Simulation summary

monolayer HfSe2 on a polar monolayer of α-In2Se3-type Al2Se3, 1×1 on 1×1 cells, the polar layer strained to fit, the polar layer's dipole away from HfSe2, which lies on its sixfold side
functional: optB86b-vdW
remark: not checked against measurements
valence band offset (HfSe₂ VBM minus polar-layer VBM): 0.949 eV
valence band edge Ev of HfSe₂ referenced to the vacuum level beneath the polar layer: -3.818 eV
conduction-band offset (CBO) of HfSe₂ with respect to the polar layer: -0.268 eV
HfSe₂ CBM referenced to the vacuum level on the polar-layer side: -3.359 eV